Task: estimate the TASK result for PdAg6Au2In3 in P3m1 (on the lattice of PdNi6Au2In3).
Answer: average DOS within approximately ±0.4 eV of the Fermi level 0.221 states/eV per atom

Task: estimate the DFT (r2SCAN) result for ThCr2Si2-type ScCo2Si2.
Answer: average DOS within approximately ±0.4 eV of the Fermi level 0.458 states/eV per atom

Task: estimate the vdW-DF-cx result for monoclinic Au8AgSn2 in C2/m, monoclinic (uniaxially strained by -1.5% along [100], zero transverse strain).
Answer: average DOS within approximately ±0.4 eV of the Fermi level 0.286 states/eV per atom

Q: What does hybrid DFT (HSE06) give for trigonal MoSn3S7Te in P3m1, trigonal?
A: The average DOS within approximately ±0.4 eV of the Fermi level is 0.246 states/eV per atom.